We ran r²SCAN on r²SCAN+rVV10 geometries on a free-standing (100) film of 6 cation layers cut from tetragonal (P42/nmc) ZrO2 (indexed on a 3.6 × 3.6 × 5.2 Å cell, bare) (remark: not checked against measurements) and found that its energy of the crystal that it was cut from relative to the bulk monoclinic (P21/c) phase is 79.8 meV per cation.
When splitting of chemisorbed CH2C into adsorbed CH2 and adsorbed C on C54-TiSi2(111) terminated by Si is calculated with harmonic transition-state theory on RPBE//rev-vdW-DF2, the log10 of the forward rate constant in s⁻¹ (200 °C) is 0.0, the log10 of the forward rate constant in s⁻¹ (300 °C) is 2.3 and the log10 of the forward rate constant in s⁻¹ (400 °C) is 3.9.
We ran r²SCAN+rVV10 on ZnEt2 adsorbed on bare Pt(111) (coverage 0.94 per nm², reacted: split into ZnC2H5 (on Pt) and C2H5 (on Pt), 1 Zn-C bond opened) and found that its net Bader charge on the adsorbate's original atoms is 0.49 e and its work function change on adsorption is -0.70 eV.
When the reaction Ru(tmm)(CO)3 → Ru(tmm)(CO)2* + CO* (Ru(tmm)(CO)3 = tricarbonyl(trimethylenemethane)ruthenium) at a full inhibitor layer of CF3COOH (bound by CF3COOH → C2O2F3* + ½ H2; 5.6 per nm²) on pristine TiN(100) (simulation cell cross-section 1.78 nm²) is calculated with rev-vdW-DF2//r²SCAN+rVV10 (remark: not checked against measurements; from a constrained structure, not a true saddle), the transition-state energy (relative to the separated reactants) is 5.95 eV and the shift of the transition-state energy by the inhibitor (inhibited less uninhibited surface, each at its best site) is 6.25 eV.
We ran LAK on r²SCAN geometries on an In atom (neighbours O at 2.09, 2.11, 2.13, 2.17 and 2.22 Å; nearest metal Ga at 3.08 Å; 2.53 Å from the defect) at an O vacancy (charge +1; the missing O was bonded to 1 In and 3 Ga; nearest metals Ga at 1.8 Å, Ga at 2.1 Å, Ga at 2.5 Å, In at 2.5 Å and Ga at 3.2 Å) in amorphous oxide with a metal composition of In:Ga:Zn = 1:4:1 (remark: not checked against measurements; a learned potential made the glass; the isotropic part lacks core polarization; this form is never the stable one in HSE06) and found that its isotropic ¹¹⁵In hyperfine coupling is 12.1 MHz, its principal ¹¹⁵In hyperfine value (smallest in size) is 11.0 MHz, its principal ¹¹⁵In hyperfine value (middle in size) is 12.3 MHz and its principal ¹¹⁵In hyperfine value (largest in size) is 13.1 MHz.
We ran r²SCAN+rVV10 on GaN(0001) (initially 0.75 ML OH + 0.25 ML H2O filling the Ga top sites) with 8.6 Cl atoms per nm² in place of OH (1.05 nm^2 surface supercell) (remark: a rebuilt layer, which a real surface needn't reach; from a provisional projection; the polar slab has an unscreened field; the starting surface has a lower form) and found that its mean ICOHP of the intact back bonds to N before the modification (surface Ga bonded to 1 Cl of the added atoms) is -5.71 eV and its mean ICOHP of the intact back bonds to N after the modification (surface Ga bonded to 1 Cl of the added atoms) is -5.60 eV.
We ran hybrid DFT (HSE06) on V_O in rutile SnO2 [P4_2/mnm] (ground-state configuration in each charge state) (remark: the supercell may bias an open shell's anisotropy; not checked against measurements) and found that its lowest principal value of the elastic dipole (positive if it expands the crystal) (charge +1, Fermi level at the valence band top) is -1.0 eV, its middle principal value of the elastic dipole (positive if it expands the crystal) (charge +1, Fermi level at the valence band top) is 3.7 eV and its highest principal value of the elastic dipole (positive if it expands the crystal) (charge +1, Fermi level at the valence band top) is 5.0 eV.
We ran rev-vdW-DF2 on BH/Ru(10-11) (remark: this method missed its lab check) and found that its formation energy (against BH3(g) and H2(g)) is -2.44 eV.
When the N_C–F_i complex in 4H-SiC [P6_3mc] (4H polytype, charge +1, spin 1/2, on the quasi-cubic site of C, about Cs symmetry, nucleus: Si with 1 N at 1.79 Å and 3 C at 1.86 to 1.88 Å, 1.79 Å from the atom with the most spin, mean of 2 alike) is calculated with DD-PBE0 on HSE06 geometries (remark: this charge is never the stable one; the isotropic part lacks core polarization), the isotropic ²⁹Si hyperfine coupling a is 8.65 MHz and the axial ²⁹Si hyperfine coupling b (A∥ = a + 2b) is -1.06 MHz.
When the aqueous oxidation of the Si-H bond of Si(NH2)3-H (a cluster model of hydrogen-rich nitride or polysilazane) by H2O2 (stepwise oxidative pathway, 1 M etchant, 3 added explicit waters) is calculated with ωB97M-V/C-PCM//B3LYP-D4 (remark: this method missed its lab check; probably too high, as this functional overestimates saddles with a long O-O bond), the Gibbs energy of the fifth transition state relative to the separated reactants (H-O forms, Si-H breaks, O-O breaks and H transfer, 25 °C) is 36.5 kJ/mol.
When the reaction Al(CH3)3* → Al vacancy + Al(CH3)3(g) at a top Al atom (originally bonded to 5 F) on AlF3 (amorphous) (1.39 nm^2 surface supercell) is calculated with RPBE//r²SCAN+rVV10 (remark: not checked against measurements; a state may be metastable; one site of one small amorphous model), the desorption energy of the etch product is 0.11 eV.
When P-substituted 2H-MoS2 (P63/mmc, 1% of S replaced, N_P = 3.7×10²⁰ cm⁻³) (non-SOC calculation, bulk layered phase, ordered array of charge-neutral dopants, undoped lattice constants from r2SCAN+rVV10) is calculated with LAK on r²SCAN+rVV10 geometries (remark: not checked against measurements), the Fermi level below the valence band edge (undoped host with as many holes in rigid bands) is 0.243 eV and the density of states at the Fermi level (undoped host with as many holes in rigid bands) is 2.3e+21 per eV per cm³.